First-principles data

Within transition-state theory on r2SCAN+rVV10, tricarbonyl(trimethylenemethane)ruthenium adsorbed on a full inhibitor layer of p-toluidine (bound by toluidine → C7H8N* + ½ H2; 1.9 per nm²) on clean ruthenium (0001) surface (supercell area of 1.57 nm²) (remark: not checked against measurements; it binds more strongly between the inhibitors; rates may be too high at low temperature; with estimated vibrations) is found to have a Arrhenius activation energy of molecular desorption (250 °C) of 0.49 eV, a log10 of the prefactor of molecular desorption in s⁻¹ (250 °C) of 17.6, a log10 of the rate constant of molecular desorption in s⁻¹ (150 °C) of 11.7 and a log10 of the rate constant of molecular desorption in s⁻¹ (250 °C) of 12.9.
MoCl5 adsorbed on a full inhibitor layer of trimethoxy(phenyl)silane (bound by SiPh(OMe)3 + H* → SiC8H11O2* + CH4O; 1.8 per nm²) on a-Al₂O₃ with an OH site density of 7.2 sites/nm² (supercell area of 1.11 nm²) was studied in HSE06-D3(BJ)//r2SCAN+rVV10 (remark: not checked against measurements; one patch of a glass that a learned potential made; the slab has a lower form), where its molecular adsorption energy (negative if bound) equals -0.96 eV.
Within r2SCAN+rVV10, the reaction MoO2Br* + H2 → MoHO2* + HBr on TiN(111), with a full layer of O in the places of the next N, and H on one O in three, carrying the product of O-H* + MoO2Br2 → O-MoO2Br* + HBr (0.93 nm² cell) (remark: not checked against measurements; a lower path may exist; a structure isn't fully relaxed) is found to have a transition-state energy (relative to the separated reactants) of 1.65 eV.
The reaction Si(NCO)4 → SiC4N4O4(CH3)* (in which the surface's Si-C bond parts, with what it took from the surface in brackets) on methylated amorphous SiO2 (a model of SiOCH), with 2.8 Si-CH3 and 1.4 OH per nm² (1.45 nm² cell) was studied in HSE06-D3(BJ)//r2SCAN+rVV10 (remark: r2SCAN+rVV10 missed its lab check on barriers; one patch of a glass that a learned potential made; the slab may have a lower form), where its activation barrier (from the adsorbed state) equals 2.87 eV and its transition-state energy (relative to the separated reactants) equals 1.92 eV.
HfCl4 adsorbed on Cu(100), with half a layer of Cl in fourfold hollows (c(2×2)) (1.01 nm² cell) was studied in rev-vdW-DF2//r2SCAN+rVV10 (remark: not checked against measurements), where its molecular adsorption energy (negative if bound) equals -0.37 eV.
Within transition-state theory on optB88-vdW//r2SCAN+rVV10, the reaction [C6H6N]* + HfCl4 → Cl* + [C6H6N]HfCl3 at a full inhibitor layer of aniline (bound by aniline + NH2* → C6H6N* + NH3; 3.8 per nm²) on monoclinic HfO₂(001) (aminated, bridging NH₂: 3.8 nm⁻², bridging OH: 3.8 nm⁻²) (surface cell area 1.06 nm², p = 10 Pa) (remark: not checked against measurements; no saddle was found; the products lie above the transition state; the slab has a lower form; with estimated vibrations) is found to have a log10 of the reaction probability per collision (250 °C) of -9.9.
Within transition-state theory on rev-vdW-DF2//r2SCAN+rVV10, the reaction AlCl3 → AlCl2* + Cl* at a full inhibitor layer of aniline (bound by aniline → C6H6N* + ½ H2; 2.7 per nm²), less one molecule per cell, on bare W(110) (1.48 nm² cell, gas at 10 Pa) (remark: not checked against measurements; with estimated vibrations) is found to have a Arrhenius activation energy of the reaction from the adsorbed state (250 °C) of 0.15 eV, a log10 of the rate constant of the reaction from the adsorbed state in s⁻¹ (250 °C) of 11.6, a log10 of the reverse rate constant in s⁻¹ (250 °C) of 11.5 and a log10 of the forward rate per site in s⁻¹, ignoring the reverse reaction (250 °C) of 4.3.
The reaction Ru(acac)2(CO)2 → RuC12H14O6* (in which the surface's Si-N bond parts; Ru(acac)2(CO)2 = bis(acetylacetonato)dicarbonylruthenium) on amorphous Si3N4 with 4.3 NH2 and 4.3 NH per nm² (2.33 nm² cell, gas at 10 Pa) was studied in transition-state theory on HSE06-D3(BJ)//r2SCAN+rVV10 (remark: r2SCAN+rVV10 missed its lab check on sticking probabilities; its edge-sharing tetrahedra may be unusually reactive; one patch of a glass that a learned potential made; the product can fall back, so it assumes a further step that takes 1 s; the slab has a lower form), where its log10 of the net rate per site in s⁻¹, ignoring competing reactions (150 °C) equals -8.5, its log10 of the net rate per site in s⁻¹, ignoring competing reactions (250 °C) equals -9.8, its log10 of the net rate per site in s⁻¹, ignoring competing reactions (350 °C) equals -10.9 and its log10 of the net rate per site in s⁻¹, ignoring competing reactions (450 °C) equals -11.6.
The reaction Ru(EtCp)2 → C14H17Ru* + H* (by C-H scission, on the surface's metal atoms; Ru(EtCp)2 = bis(ethylcyclopentadienyl)ruthenium) at a full inhibitor layer of (dimethylamino)trimethylsilane (bound by SiMe3(NMe2) + H* → SiC3H9* + C2H7N; 2.5 per nm²), less one molecule per cell, on amorphous-like RuO₂ layer on Ru(0001) with 3.8 surface OH per nm² (modelling Ru's native oxide) (surface cell area 1.57 nm², p = 10 Pa) was studied in transition-state theory on rev-vdW-DF2//r2SCAN+rVV10 (remark: not checked against measurements; from a constrained structure, not a true saddle; its electronic state is in doubt; one patch of a glass that a learned potential made; other bonds change too; the product can fall back, so it assumes a further step that takes 1 s; with estimated vibrations), where its log10 of the net rate per site in s⁻¹, ignoring competing reactions (150 °C) equals -14.8, its log10 of the net rate per site in s⁻¹, ignoring competing reactions (250 °C) equals -14.7 and its log10 of the net rate per site in s⁻¹, ignoring competing reactions (350 °C) equals -14.7.
Within transition-state theory on optB88-vdW//r2SCAN+rVV10, Si3H8 adsorbed on clean Ge(100)-p(2×2) with buckled dimers (supercell area of 1.28 nm²) (remark: not checked against measurements) is found to have a Arrhenius activation energy of molecular desorption (250 °C) of 0.62 eV, a log10 of the rate constant of molecular desorption in s⁻¹ (150 °C) of 10.9 and a log10 of the rate constant of molecular desorption in s⁻¹ (250 °C) of 12.4.
Within r2SCAN+rVV10, the reaction Ru(acac)2(CO)2 → RuC12H14O6* (in which the surface's O-H bond parts; Ru(acac)2(CO)2 = bis(acetylacetonato)dicarbonylruthenium) on wurtzite CoO(0001) with 5.7 bridging OH per nm² (a model of cobalt's native oxide) (1.40 nm² cell) (remark: not checked against measurements) is found to have a reaction energy (from the separated reactants to the adsorbed products) of -1.44 eV.
H2O adsorbed on a full inhibitor layer of ethanol (bound by EtOH + OH* → C2H5O* + H2O; 4.5 per nm²) on hydroxylated monoclinic ZrO2(-111), with 4.5 bridging OH per nm² (1.33 nm² cell) was studied in transition-state theory on r2SCAN+rVV10 (remark: this method missed its lab check on layers' densities and losses), where its Arrhenius activation energy of molecular desorption (250 °C) equals 1.20 eV, its log10 of the prefactor of molecular desorption in s⁻¹ (250 °C) equals 16.9, its log10 of the rate constant of molecular desorption in s⁻¹ (150 °C) equals 2.6, its log10 of the rate constant of molecular desorption in s⁻¹ (250 °C) equals 5.3, its log10 of the rate constant of molecular desorption in s⁻¹ (350 °C) equals 7.2 and its log10 of the rate constant of molecular desorption in s⁻¹ (450 °C) equals 8.5.
The reaction Mo(CO)6 → Mo(CO)6* (between the inhibitors) at a full inhibitor layer of C6H6 (bound by C6H6 → C6H5* + ½ H2; 2.6 per nm²) on bare Mo(110) (1.54 nm² cell, gas at 10 Pa) was studied in transition-state theory on rev-vdW-DF2//r2SCAN+rVV10 (remark: not checked against measurements; from a constrained structure, not a true saddle; the inhibitors move aside, over an unknown barrier; the top is only an upper limit; the top may be a constrained point on the way into the layer; with estimated vibrations), where its log10 of the rate constant of the reaction from the adsorbed state in s⁻¹ (250 °C) equals 2.5, its log10 of the reverse rate constant in s⁻¹ (250 °C) equals -13.7 and its log10 of the reaction probability per collision (250 °C) equals -10.7.
Within optB88-vdW//r2SCAN+rVV10, the reaction Ru(EtCp)* + H2 → RuH* + EtCpH on amorphous Ta2O5 with 4.7 OH per nm², carrying the product of O-H* + Ru(EtCp)(NC4H4) → O-Ru(EtCp)* + pyrrole (1.27 nm² cell) (remark: not checked against measurements; one patch of a glass that a learned potential made; the slab has a lower form) is found to have a reaction energy (from the separated reactants to the adsorbed products) of -0.07 eV, a reaction energy (from the separated reactants to the separated products) of 2.13 eV and a desorption energy of the gaseous product of 2.20 eV.
Within transition-state theory on rev-vdW-DF2//r2SCAN+rVV10, the reaction Mo(CO)3(cht·H)* + H2 → Mo(CO)2(cht·H)(H2)* + CO on amorphous TiO₂ surface with 4.1 OH per nm², after Mo(cht)(CO)₃ adsorption via H transfer from O-H* to cht, giving O-Mo(CO)₃(cht·H)* (surface cell area 1.46 nm², p = 10 Pa) (remark: not checked against measurements; a lower path may exist; one patch of a glass that a learned potential made; the ligand could probably leave far faster unaided) is found to have a Arrhenius activation energy of the reaction from the adsorbed state (250 °C) of 0.95 eV, a log10 of the rate constant of the reaction from the adsorbed state in s⁻¹ (250 °C) of 8.1 and a log10 of the reaction probability per collision (250 °C) of -10.0.
Within transition-state theory on r2SCAN+rVV10, the reaction [C4H9S]* + HfCl4 → Cl* + [C4H9S]HfCl3* at a full inhibitor layer of butanethiol (bound by BuSH + OH* → C4H9S* + H2O; 5.5 per nm²) on ZnO(0001) (wurtzite, hydroxylated, bridging OH 5.6/nm²) (surface cell area 1.44 nm², p = 10 Pa) (remark: not checked against measurements; from a constrained structure, not a true saddle; the polar slab has an unscreened field; the top may be a constrained point on the way into the layer; the top of the way in, as none of the reaction's own was located; with estimated vibrations) is found to have a Arrhenius activation energy of the reaction from the adsorbed state (250 °C) of 2.11 eV, a log10 of the prefactor of the reaction from the adsorbed state in s⁻¹ (250 °C) of 11.7, a log10 of the rate constant of the reaction from the adsorbed state in s⁻¹ (250 °C) of -8.6 and a log10 of the forward rate per site in s⁻¹, ignoring the reverse reaction (250 °C) of -18.9.
Within transition-state theory on ωB97M-V//r2SCAN+rVV10, the reaction Si-H* + Mo(NtBu)2(NMe2)2 → Si-Mo(NtBu)2(NMe2)* + HNMe2 (Mo(NtBu)2(NMe2)2 = bis(tert-butylimido)bis(dimethylamido)molybdenum) on Si(100) (2×1) reconstructed surface with every dimer atom capped by one H (surface cell area 2.36 nm², p = 10 Pa) (remark: r2SCAN+rVV10 missed its lab check on sticking probabilities; a higher saddle may lie on the way) is found to have a log10 of the net rate per site in s⁻¹, ignoring competing reactions (150 °C) of -3.0, a log10 of the net rate per site in s⁻¹, ignoring competing reactions (250 °C) of -2.9, a log10 of the net rate per site in s⁻¹, ignoring competing reactions (350 °C) of -2.8 and a log10 of the net rate per site in s⁻¹, ignoring competing reactions (450 °C) of -2.7.